Calculated properties

According to r2SCAN+rVV10, C₈H₆F₃N₅O₂ (P1̄, no. 2) has a mean Bader charge on carbon atoms of 0.73 e, a mean Bader charge on hydrogen atoms of 0.29 e, a mean Bader charge on oxygen atoms of -1.25 e, a mean Bader charge on nitrogen atoms of -0.61 e and a mean Bader charge on fluorine atoms of -0.68 e.
At the r²SCAN level, the 155Gd Mössbauer effect in Gd₃OsAl₃Ge₂ (P6̄2m, no. 189) shows a gadolinium isomer shift δIS (rel. to source in SmPd₃ matrix) of 0.38 mm/s, a quadrupole coupling eQV_zz at the Gd site of 2.15 mm/s, an EFG Vzz (Gd) of 4.88 ×10²¹ V/m² and an EFG asymmetry parameter η at the Gd site of 0.22.